[r2SCAN+rVV10//rev-vdW-DF2] Ta(CH2)* dissociation to Ta* + CH2* over Al-terminated Al3Ta(110) (remark: the same calculation in rev-vdW-DF2 missed its lab check; the saddle has no imaginary mode on a rigid slab): activation energy from the adsorbed reactant = 1.55 eV
[optB88-vdW//rev-vdW-DF2] reaction Si2H6* → 2 SiH3* on Si-terminated CoSi2(111) precovered with 16.1 Si per nm², 1.12 nm² surface supercell (remark: the same calculation in rev-vdW-DF2 missed its lab check on clean surfaces' barriers): activation energy from the adsorbed reactant = 1.14 eV, reverse reaction barrier with respect to separately adsorbed products = 2.31 eV, transition-state energy relative to the gas-phase reactant = 0.72 eV, ΔΔE_TS (covered − clean, each vs. gas phase) = 0.28 eV
[optB88-vdW//rev-vdW-DF2] dissociation of adsorbed AlH(CH3)I into Al(CH3)I* and H* on Al-terminated Al3Ti(110) (remark: the same calculation in rev-vdW-DF2 missed its lab check): activation energy from the adsorbed reactant = 0.38 eV, transition-state energy relative to the gas-phase reactant = -1.51 eV
[r2SCAN+rVV10//rev-vdW-DF2] surface reaction BHOCH(CH2N(CH3)2)(CH3)(ads) → dmap(ads) + BH(ads) on Ni(111), dmap: 1-dimethylamino-2-propoxide (remark: the same calculation in rev-vdW-DF2 missed its lab check): activation energy from the adsorbed reactant = 1.17 eV
[RPBE//rev-vdW-DF2] elementary step c-(CH(O)CHCHCHCHCH)* → C6H6* + O* over Mo(321): activation energy from the adsorbed reactant = 0.20 eV
[RPBE//rev-vdW-DF2] the reaction Si(CH3)2* → SiCH3* + CH3* on W(110): activation energy from the adsorbed reactant = 0.15 eV
[rev-vdW-DF2] the reaction CH3CH(CH3)OH* → CH3CH(CH3)O* + H* on Rh(111) (remark: this method missed its lab check): activation energy from the adsorbed reactant = 0.79 eV, transition-state energy relative to the gas-phase reactant = -0.03 eV
[r2SCAN+rVV10//rev-vdW-DF2] the reaction SiFCH3* → SiCH3* + F* on Co/Si-terminated CoSi(100) (remark: the same calculation in rev-vdW-DF2 missed its lab check; the slab's lower magnetic state isn't used): activation energy from the adsorbed reactant = 0.38 eV
[RPBE//rev-vdW-DF2] the reaction Mo(NH2)F6* → MoF6* + NH2* on Mo/N-terminated β-Mo2N(001) (remark: the barrier may be too low, as DFT didn't follow the whole path): activation energy from the adsorbed reactant = 0.30 eV
[RPBE//rev-vdW-DF2] the reaction Ru(acac)3* → Ru(CH3C(O)CHC(CH2)O)(acac)2* + H* on Ru(0001) precovered with 12.6 Si per nm², 1.59 nm² cell, acac: acetylacetonate (remark: the surface itself rearranges; an adsorbed state may be short-lived; the layer has a lower arrangement that the search missed; the barrier may be far too high, as the path may not begin at the reactant's lowest pose; the layer rearranges into a lower form than its reference; the search may have missed a lower arrangement of the layer; only an estimate, as no saddle converged; the reactant is unbound in this method, so this means little): activation energy from the adsorbed reactant = 1.54 eV
[r2SCAN+rVV10//rev-vdW-DF2] reaction Ta(N(CH3)2)(NH3)* → Ta(N(CH3)2)* + NH3* on N-terminated ε-TaN(10-11) (remark: the same calculation in rev-vdW-DF2 missed its lab check): activation energy from the adsorbed reactant = 0.79 eV
[r2SCAN+rVV10//rev-vdW-DF2] reaction AlCpI* → AlI* + (Cp)* on Al-terminated γ-TiAl(110) (remark: the same calculation in rev-vdW-DF2 missed its lab check; the slab's lower magnetic state isn't used): activation energy from the adsorbed reactant = 0.41 eV
[optB88-vdW//rev-vdW-DF2] reaction Al(N(CH3)2)2(EtCp)* → Al(N(CH3)2)(EtCp)* + N(CH3)2* on Al/Ir-terminated IrAl(110) (remark: the same calculation in rev-vdW-DF2 missed its lab check): activation energy from the adsorbed reactant = 1.11 eV, transition-state energy relative to the gas-phase reactant = -2.24 eV
[rev-vdW-DF2] reaction SiBr* → Br* + Si* on Si-terminated C49-TiSi2(021) (axes a < c < b) (remark: this method missed its lab check): activation energy from the adsorbed reactant = 0.55 eV
[RPBE//rev-vdW-DF2] Si3H8* ⟶ SiH3SiHSiH3* + H* at the Si-terminated (011) facet of PtSi (lattice constants b < a < c) (remark: the reactant is unbound in this method, so this means little): activation energy from the adsorbed reactant = 0.19 eV
[r2SCAN+rVV10//rev-vdW-DF2] dissociation of adsorbed HCl into adsorbed Cl and H on the Si-terminated (112) surface of tetragonal MoSi2 at an initial oxygen coverage of 14.5 atoms/nm², 1.24 nm² surface supercell (remark: the same calculation in rev-vdW-DF2 missed its lab check on clean surfaces' barriers; the surface itself rearranges; the layer has a lower arrangement that the search missed; the layer rearranges into a higher form than its reference, and a lower one may exist; may include a further rebuilding of the surface): activation energy from the adsorbed reactant = 0.71 eV
[rev-vdW-DF2] the reaction BH2OC(CF3)(CHC(CF3)(O))* → hfac* + BH2* on Ir(211), hfac: hexafluoroacetylacetonate (remark: this method missed its lab check; a bond is so stretched that an adsorbate may be little more than its pieces; a lower path, on which other bonds change too, may exist; the barrier may be far too high, as the path may not begin at the reactant's lowest pose; further bonds break past the saddle): activation energy from the adsorbed reactant = 0.81 eV
[optB88-vdW//rev-vdW-DF2] the reaction CH2* → CH* + H* on Pt(111) (remark: the same calculation in rev-vdW-DF2 missed its lab check): activation energy from the adsorbed reactant = 0.28 eV
[RPBE//rev-vdW-DF2] the reaction CH3N(CH3)CH2CN(CH2)CH3* → CH3N(CH3)CH2CN(CH)CH3* + H* on Al/Co-terminated CoAl(110): activation energy from the adsorbed reactant = 0.42 eV
[r2SCAN+rVV10//rev-vdW-DF2] cyclo[C(CH2CH3)(SiH2)CHCHCHCH]* to cyclo[C(CH2CH3)(SiH)CHCHCHCH]* + H* over Ru/Si-terminated CsCl-type RuSi(110) (remark: the same calculation in rev-vdW-DF2 missed its lab check): activation energy from the adsorbed reactant = 0.60 eV
[r2SCAN+rVV10//rev-vdW-DF2] cyclo[C(CHC)CHCHCHCH]* → cyclo[C(CHC)CCHCHCH]* + H* on the Al-terminated (100) surface of RuAl (remark: the same calculation in rev-vdW-DF2 missed its lab check; the program warned about an electronic state): activation energy from the adsorbed reactant = 1.52 eV
[RPBE//rev-vdW-DF2] dissociation of adsorbed MoCl3 into MoCl2* and Cl* on Si-terminated Mo5Si3(110): activation energy from the adsorbed reactant = 0.66 eV
[r2SCAN+rVV10//rev-vdW-DF2] SiCl3OCH3* → CH3O* + SiCl3* on Si-terminated NbSi2(10-12) (remark: the same calculation in rev-vdW-DF2 missed its lab check; DFT didn't follow the whole path): activation energy from the adsorbed reactant = 0.46 eV, transition-state energy relative to the gas-phase reactant = -0.04 eV
[RPBE//rev-vdW-DF2] *(CH3)2NNH2 → *CH3N(CH2)NH2 + *H over Cu(111) (remark: the reactant is unbound in this method, so this means little): activation energy from the adsorbed reactant = 1.17 eV